| Compound | Space group | Method | Calculated electronic band gap [eV] |
|---|---|---|---|
| Pt3AgNi4 | P2/m | r2SCAN meta-GGA | 0.0 |
| Sr2CoZnO2S2 | P3m1 | HSE06 hybrid DFT | 3.1 |